Simulation summary

crystal; case; theory; remark; binding energy (positive if bound) relative to 2 separate atoms of interstitial F 5.4 Å into the amorphous Al2O3 (Fermi level at the VBM of GaAs) [eV]; binding energy (positive if bound) relative to 2 separate atoms of interstitial F 5.4 Å into the amorphous Al2O3 (Fermi level at mid-gap of GaAs) [eV]; binding energy (positive if bound) relative to 2 separate atoms of interstitial F 5.4 Å into the amorphous Al2O3 (Fermi level at the CBM of GaAs) [eV]
O vacancy with 2 added F near the interface of Al₂O₃ on As-terminated GaAs(001); 1.8 Å into amorphous Al₂O₃ from interface 1, the upper As-terminated GaAs(001) face against Al₂O₃; r2SCAN; "one site in one model; not checked against measurements"; 2.71; 1.86; 1.01